Simulation summary

r²SCAN+rVV10 gives C [Immm] a calculated band gap E_g of an isolated single layer of 1.07 eV.